Task: estimate the TASK on r2SCAN geometries result for O-doped 4H-SiC (P6₃mc, 3.0×10²¹ cm⁻³, 6.25% of Si sites substituted) (neutral dopants periodically arranged on quasi-cubic sites (4 C neighbors, Cs symmetry), undoped lattice constants from r2SCAN, SOC omitted) (remark: not checked against measurements; the structure may be peculiar to so small a cell; another form is close in energy, and other methods may prefer it; the valence band edge is ill-defined).
Answer: calculated VBM-referenced mean energy of the in-gap impurity band (IB) 0.24 eV, calculated bottom of the impurity band in the band gap, measured from the valence band maximum -0.04 eV, calculated top of the impurity band in the band gap, measured from the valence band maximum 0.58 eV, occupancy of the in-gap impurity band 100 %, O character of the in-gap impurity band 35 % and fraction of the in-gap impurity band localized on the nearest neighbors of O 25 %

Task: estimate the LAK on r2SCAN geometries result for N-site-doped GaN (P63mc, [As]/([As]+[N]) = 2.78%, N_As = 1.2×10²¹ cm⁻³) (neutral dopants arranged periodically, fixed undoped r2SCAN cell, without spin-orbit interaction) (remark: not checked against measurements; the valence band edge is ill-defined).
Answer: calculated VBM-referenced mean energy of the in-gap impurity band (IB) 0.25 eV, calculated bottom of the impurity band in the band gap, measured from the valence band maximum 0.04 eV, calculated top of the impurity band in the band gap, measured from the valence band maximum 0.54 eV, occupancy of the in-gap impurity band 100 %, As character of the in-gap impurity band 22 % and fraction of the in-gap impurity band localized on the nearest neighbors of As 16 %

Task: estimate the r2SCAN result for cubic SiC (3C, F-43m) with 3.12% of the carbon atoms replaced by magnesium (1.5×10²¹ cm⁻³) (neutral dopants in a periodic supercell, lattice constants fixed at the undoped r2SCAN values, 3m site symmetry, without SOC) (remark: not checked against measurements; another form is close in energy, and other methods may prefer it).
Answer: calculated VBM-referenced mean energy of the in-gap impurity band (IB) 1.44 eV, calculated bottom of the impurity band in the band gap, measured from the valence band maximum 1.19 eV, calculated top of the impurity band in the band gap, measured from the valence band maximum 1.65 eV, occupancy of the in-gap impurity band 100 %, Mg character of the in-gap impurity band 4 % and fraction of the in-gap impurity band localized on the nearest neighbors of Mg 40 %